| crystal | space group | case | functional | result |
|---|---|---|---|---|
| In2Ga2PSb3 | R3m | - | r2SCAN | N(E) within ~0.2 eV of EF 0.023 states/eV per atom |
| HfVCS | P-6m2 | on the lattice of HfNbCS | HSE06 | computed Eg 0.00 eV |
| tetragonal Ag₂WS₄ | I4̄2m | [100] axis strained uniaxially by +3% | r2SCAN+rVV10 | computed Eg (direct) 1.815 eV |
| tetragonal La₂NiP₂ | I4/mmm | under biaxial strain of +3% in the (100) plane, other dimensions fixed | r2SCAN | computed Eg 0.00 eV |